Formula	System	Functional	Remark	Result
nonpolar o-phase (Pbcn) ZrO₂ (100) film with 6 layers of metal ions and vacuum on both sides	orientation given for a 5.0 × 5.6 × 5.2 Å bulk cell, top and bottom each with 1 × (O exchanged for 2 F) per 29 Å²	one-shot HSE06 on r2SCAN+rVV10 orbitals and geometries	this method missed its lab check; the Pbcn crystal isn't quite a minimum; the k-mesh can miss a band edge	ionisation energy (from the bulk band edge, mean of both faces) 9.79 eV
one Se atom on free-standing graphene bearing a 21.8° tilt boundary built from pentagons and heptagons	at the TS for diffusion through the layer	r2SCAN+rVV10	bonds of the sheet break open	distance from the sheet's mid-plane 0.05 Å; Bader charge of Se 0.88 e; magnetic moment in the PAW sphere of Se 0.00 μB; shortest distance from the guest Se to the sheet's C 1.86 Å; largest displacement of an atom of the sheet 2.12 Å; deformation energy of the sheet 12.01 eV
reaction Pt(MeCp)(CH3)3(g) + CH3CH(CH3)OH(g) → Pt(s) + cyclo[C(CH2)CHCHCHCH](g) + CH3C(CH3)O(g) + 3 CH4(g)	-	rev-vdW-DF2	this method missed its lab check, putting depositions too far uphill	electronic reaction energy -1.21 eV; reaction free energy with each gas at 1 bar (200 °C) -3.36 eV; reaction free energy with each gas at 1 bar (300 °C) -3.76 eV; reaction free energy with each gas at 1 bar (400 °C) -4.15 eV
MeCpH adsorbed on Si-terminated HfSi(210) (axes b < c < a)	MeCpH: 1-methylcyclopentadiene	r2SCAN+rVV10//rev-vdW-DF2	the same calculation in rev-vdW-DF2 missed its lab check on binding energies	harmonic free energy of adsorption at 10 Pa (200 °C) 0.06 eV; harmonic free energy of adsorption at 10 Pa (300 °C) 0.35 eV; harmonic free energy of adsorption at 10 Pa (400 °C) 0.63 eV
zinc-blende Si₀.₅Ge₀.₅	Mn_Si center, an ordered alloy, charge +1, spin 1, about Td symmetry, nucleus: Si with 4 Ge at 2.40 Å, 6.79 Å from the atom with the most spin, mean of 12 alike	r2SCAN on HSE06 geometries	may be spin-contaminated; the isotropic part lacks core polarization	isotropic ²⁹Si hyperfine coupling a 0.04 MHz; axial ²⁹Si hyperfine coupling b (A∥ = a + 2b) 0.20 MHz
H abstraction from CH₃CH(CH₃)OH* to give CH₃CH(CH₂)OH* and H* on Ru(0001) bearing 1.3 PhEt per nm²	1.59 nm² cell, PhEt: ethylbenzene	harmonic transition-state theory on rev-vdW-DF2	this method missed its lab check on clean surfaces' barriers; may be too fast, as any rise to the separated fragments isn't counted	log10 of the forward rate constant in s⁻¹ (200 °C) 6.1; log10 of the forward rate constant in s⁻¹ (300 °C) 7.2; log10 of the forward rate constant in s⁻¹ (400 °C) 8.0
elementary step CH₃CH₂OH* → CH₂CH₂OH* + H* on CO-covered Ir(111) with 7.8 preadsorbed CO per nm²	1.03 nm² of surface per periodic cell	optB88-vdW//rev-vdW-DF2	not checked against measurements; the layer rearranges into a higher form than its reference, and a lower one may exist	reaction energy (each species adsorbed separately) 0.48 eV
bare Ge(100), with buckled dimers (p(2×2))	gain peak (mostly the symmetric C-H stretch of CH3 bonded to N) in the infrared difference spectrum (after less before, reacting groups only, field normal to the surface, 20 cm-1 line width) of the step Hf(NMe2)4 → Hf(NMe2)3* + NMe2*, 1.3 nm² cell	r2SCAN+rVV10	not checked against measurements; the product may have lower forms	infrared intensity gained (per cell, as that of one line of the same height) 100 km/mol
amorphous phase of In-Ga-Zn-O with 4:1:1 cation stoichiometry	hydroxyl's O at interstitial H (charge +1)	LAK with a full core hole on r2SCAN geometries	such values missed their lab check; a learned potential made the glass; some sites aren't minima in HSE06; some sites include a lasting rearrangement of the glass	shift of the onset of the O K-edge absorption (relative to the same atom without the defect, highest of 30 sites) 2.44 eV; scatter (1σ) of the shift of the onset of the O K-edge absorption (over 30 sites) 0.35 eV; shift of the onset of the O K-edge absorption (relative to the same atom without the defect, mean over the 4 sites where it's bonded to 2 In) 2.05 eV; shift of the onset of the O K-edge absorption (relative to the same atom without the defect, mean over the 4 sites where it's bonded to 2 In and 1 Ga) 2.01 eV; shift of the onset of the O K-edge absorption (relative to the same atom without the defect, mean over the 6 sites where it's bonded to 2 In and 1 Zn) 1.92 eV; shift of the onset of the O K-edge absorption (relative to the same atom without the defect, mean over the 11 sites where it's bonded to 3 In) 1.97 eV
gaseous Fe(C5H6ClO2)3 (C5H6ClO2 has SMILES CC(=O)C(Cl)=C(C)[O-])	from the crystalline phase in C2/c with Z_prim = 2	rev-vdW-DF2	-	dipole moment 0.56 D; mean Fe-O bond length 2.013 Å
reaction Mo(CH2CHCH2)Cp(CO)2* → MoCp(CO)2* + CH2CHCH2* on Mo(321) precovered with 10.8 H per nm²	1.67 nm² of surface per periodic cell	harmonic transition-state theory on r2SCAN+rVV10//rev-vdW-DF2	the same calculation in rev-vdW-DF2 missed its lab check on clean surfaces' barriers; an adsorbate's ring lies on the surface, and has nearly left its metal; may be too fast, as any rise to the separated fragments isn't counted	log10 of the forward rate constant in s⁻¹ (200 °C) 4.8; log10 of the forward rate constant in s⁻¹ (300 °C) 6.4; log10 of the forward rate constant in s⁻¹ (400 °C) 7.6
O vacancy close to the GaN(0001)/HfO₂ interface	GaN(0001)/a-HfO₂, Ga face, interface 1, 3.3 Å into a-HfO₂, site coordinated by 4 Hf	r²SCAN	one site in one model; one charge is only metastable; the defect moves or rebonds away from this site; a lower structure may be missing; the same calculation in HSE06 missed its lab check	transition level above valence band of GaN (+2/+1) 5.21 eV